{"compound": "manganese zinc nitride (MnZn2N3)", "space_group": "Cmc21", "system": "(100) surface, 9.4 Å film", "method": "PBEsol+DMFT", "remark": "not the ground state", "calculated bandgap [eV]": 0.00}